DFT results

We ran ωB97M-V//ωB97X-D3(BJ) on gas-phase Br atom loss from ZrBr⁺ to form Zr⁺ (remark: not checked against measurements; includes a large, rough spin-orbit shift; an atom's spin-orbit lowering may be too small) and found that its reaction energy for dissociation at 0 K is 3.97 eV.
We ran ωB97M-V//ωB97X-D3(BJ) on the gas-phase dissociation tBuSH⁻ (in loosely held pieces) → StBu + H⁻ (parent molecule: tert-butanethiol) (remark: not checked against measurements; the ion is at best metastable) and found that its reaction energy for dissociation at 0 K is 2.46 eV.